When the N-Pt pair (N_Si–Pt_Si) in diamond cubic Si [Fd-3m, No. 227] (charge 0, spin 1/2, about C1 symmetry, nucleus: Pt with 3 Si at 2.33 to 2.37 Å and 1 N at 2.48 Å, part of the defect and with the most spin) is calculated with PBEsol on HSE06 geometries (remark: transition-metal guests' couplings missed their lab check; this charge is never the stable one; much of the isotropic part may be the PAW potential's error; the orbital term is left out, and may be large), the isotropic ¹⁹⁵Pt hyperfine coupling constant A_iso is -73 MHz.